Crystal; Symmetry; System; Functional; Remark; Surface energy [J m⁻²]
ZnWN2; #194; (11-20) face, 7.2 Å thick layer; r2SCAN+SOC; doubtful: it includes the strain energy of another functional's geometry; 2.73
RhCu; #141; (101) face, 9.9 Å thick layer; rVV10; doubtful: it includes the strain energy of another functional's geometry; 2.07
Zr2PtSi2; #127; (100) face, 12.7 Å thick layer; PET-OMat-S (machine-learned potential); -; 1.83
Ru2Co3; #12; (100) face, 7.2 Å thick layer; PBEsol; -; 3.30